First-principles data

* tetragonal Cl$_{4}$Cu$_{2}$Zn (space group P$\bar{4}$2m): PET-OMat-S (machine-learned potential) (remark: without LO-TO splitting) highest-frequency Γ mode without LO–TO splitting 265 cm⁻¹
* Mg2Sn4S5Se (space group Pmm2): PBEsol (remark: without LO-TO splitting) highest-frequency Γ mode without LO–TO splitting 284 cm⁻¹
* hexagonal Al$_{4}$MgSr (space group P6/mmm), uniaxial strain ∥ [11$\bar{2}$0]: -1%: PBEsol (remark: doubtful: the k-mesh, or the interpolation on it, may be too coarse; without LO-TO splitting) highest-frequency Γ mode without LO–TO splitting 322 cm⁻¹
* cubic ScW$_{4}$Zr (space group F$\bar{4}$3m), under biaxial strain of -0.75% in the (111) plane: PBEsol (remark: without LO-TO splitting) highest-frequency Γ mode without LO–TO splitting 267 cm⁻¹
* trigonal Cl$_{6}$NaRbTe (space group P312): PBEsol (remark: without LO-TO splitting) highest-frequency Γ mode without LO–TO splitting 277 cm⁻¹
* tetragonal As$_{4}$BeCdSi$_{2}$ (space group I$\bar{4}$): LDA (remark: without LO-TO splitting) highest-frequency Γ mode without LO–TO splitting 492 cm⁻¹
* tetragonal Ag$_{2}$BiGaTe$_{4}$ (space group I$\bar{4}$): PBEsol (remark: without LO-TO splitting) highest-frequency Γ mode without LO–TO splitting 187 cm⁻¹
* triclinic Ge$_{3}$PtS$_{4}$Se$_{2}$Te$_{2}$ (space group P1): rVV10 (remark: without LO-TO splitting) highest-frequency Γ mode without LO–TO splitting 296 cm⁻¹
* monoclinic Hf$_{3}$Se$_{4}$Te$_{2}$ (space group C2/m): rVV10 (remark: without LO-TO splitting) highest-frequency Γ mode without LO–TO splitting 197 cm⁻¹
* monoclinic BaO$_{2}$Ru$_{2}$S$_{4}$ (space group C2): MACE-MPA-0 (machine-learned potential) (remark: doubtful: it relaxed to a cell whose proportions differ from the given one's by over 8%; without LO-TO splitting) highest-frequency Γ mode without LO–TO splitting 464 cm⁻¹
* monoclinic BrClCs$_{4}$H$_{2}$ (space group P2/m), at p = 6 GPa: HSE06 (remark: without LO-TO splitting) highest-frequency Γ mode without LO–TO splitting 826 cm⁻¹
* monoclinic BFS (space group P2$_{1}$/m): PET-MAD-S 1.6+D3(BJ) (machine-learned potential) (remark: without LO-TO splitting) highest-frequency Γ mode without LO–TO splitting 1225 cm⁻¹